Within ωB97M-V/C-PCM//B3LYP-D4, the aqueous cleavage of the Si-O bond of Si(CH3)3-OSiH3 (a cluster model of a low-k organosilicate) by water (helped by F⁻) (reactants plus 3 explicit H2O, etchant conc. 1 M, direct non-adduct route) (remark: this method missed its lab check) is found to have an effective activation Gibbs energy at 25 °C (maximum rise above the lowest preceding minimum, reactants included) of 112.7 kJ mol⁻¹ and a lg(k/s⁻¹) per bond from Eyring theory at 25 °C and c(etchant) = 1 mol/L of -7.0.

Within HSE06 + a hydrogenic model with r2SCAN's band mass, a hafnium atom occupying a germanium lattice site in alpha-germanium telluride (remark: spin-orbit coupling matters here, and is left out; less sure for a partly filled d or f shell; this method missed its lab check) is found to have a trap level E_t − E_v (2+/+) of 0.73 eV, a trap depth E_c − E_t (2+/+) of 0.00 eV, a trap level E_t − E_v (+/0) of 0.73 eV and a trap depth E_c − E_t (+/0) of 0.00 eV.

Within PBEsol on r2SCAN geometries, Sn on Ta's site in amorphous Ta50C25N25 (mean over sites) (remark: not checked against measurements; a learned potential made the glass; only 1 site gave a value; sites were chosen for an easy hop of the host's atom) is found to have an E_bind to an adjacent Ta vacancy (> 0 for attraction) of 0.09 eV, a migration barrier into a neighboring Ta vacancy of 0.05 eV and a difference in vacancy-mediated diffusion activation energy from Ta self-diffusion, taken as barrier difference less vacancy binding energy of -0.86 eV.

The reaction O-H* + Ru(EtCp)2 → O-Ru(EtCp)* + EtCpH (Ru(EtCp)2 = bis(ethylcyclopentadienyl)ruthenium) at a full inhibitor layer of acetylacetone (enol) (bound by Hacac + OH* → C5H7O2* + H2O; 3.3 per nm²) on a-HfO2 slab with 6.7 surface OH per nm² (A = 1.19 nm² per cell) was studied in r2SCAN+rVV10 (remark: not checked against measurements; a higher saddle may lie on the way; a surface atom is drawn up, over an unknown barrier; an unconfirmed saddle; one patch of a glass that a learned potential made), where its apparent barrier (transition state vs. separated reactants) equals 3.69 eV and its transition-state energy difference between the inhibited and uninhibited surfaces (inhibited − uninhibited, each at its best site) equals 3.01 eV.

Within LAK ΔSCF on r2SCAN geometries, an In atom (with a share of the trapped electrons; neighbours O at 2.03, 2.14, 2.29 and 2.37 Å; nearest metal In at 2.76 Å; 2.09 Å from the defect) at an O vacancy (charge 0; the missing O was bonded to 2 In and 2 Zn; nearest metals In at 2.1 Å, In at 2.1 Å, Zn at 2.5 Å, Zn at 2.6 Å and Ga at 3.7 Å) in low-density a-InGaZnO4 (ρ = 5.24 g/cm³) (remark: not checked against measurements; a learned potential made the glass; includes a lasting rearrangement of the glass) is found to have a core-electron binding energy shift ΔCEBE of In 3d from the In mean in the defect-free film of 0.23 eV.

gaseous Fe(CO)4 (name: tetracarbonyliron) was studied in ωB97X-D3(BJ) (remark: a ground state's spin is unsure), where its minimum Fe–C distance between central atom and ligand equals 1.842 angstrom, its longest Fe(center)–C(ligand) distance equals 1.872 angstrom, its smallest angle between two Fe–C bonds at the same Fe atom equals 97 degrees and its max. bond angle C-Fe-C equals 149 degrees.

Within HSE06-D3(BJ)//r2SCAN+rVV10, the reaction C2H5* → H* + C2H4(g) (β-hydride elimination; the group's β H atom goes to a surface As atom that is bonded to its site) at the two atoms of one dimer (As-C2H5 and bare As) on otherwise clean GaAs(001)-c(4×4)β (site: central dimer of a block, cell area: 1.28 nm²) (remark: not checked against measurements; a higher saddle may lie on the way; a lower path may exist; the saddle covers only part of the step) is found to have a forward activation energy of 2.03 eV.

Within RPBE on r2SCAN+rVV10 geometries, W (single atom) / free-standing pristine 1L 1T-PtSe2 (remark: the same calculation in r2SCAN+rVV10 missed its lab check; may not be converged) is found to have a binding energy at the global-minimum site with respect to the free atom, positive if bound of 5.04 eV and a transition-state energy relative to the isolated atom, for passage through the sheet of -4.04 eV.